Computed values

[PBEsol] NiSi (space group Pnma), random distribution of Nb on the Ni sublattice, 24% of Ni sites, equivalent to 12.0 per 100 total lattice sites (remark: the lattice partly rebuilt itself on relaxing; a cell changed shape, which a film might not allow; not fully relaxed): theoretical density = 6.09 g cm⁻³, volume change relative to the perfect crystal with the same number of lattice sites (uncertainty at least 0.5 percentage points) = 9.5 %
[PBEsol] Al3Sc (space group Pm-3m), random distribution of Pd on the Al sublattice, 16% of Al sites, equivalent to 12.0 per 100 total lattice sites: theoretical density = 4.08 g cm⁻³, volume change relative to the perfect crystal with the same number of lattice sites (uncertainty at least 0.5 percentage points) = -1.5 %